First-principles data

- AgBiP₂S₆ (P1̄, triclinic): r²SCAN+D4 density 4.30 g/cm3, energy relative to competing phases -25 meV/atom